Calculated properties

CuAlCl₄ (P-42c) | r2SCAN | volumetric mass density 2.61 g/cm³ | decomposition energy (negative if stable) -9 meV/atom | E_coh per atom 3.51 eV per atom
Zr₂CdIn₃ (Cmmm) | r2SCAN | ΔHf -0.39 eV per atom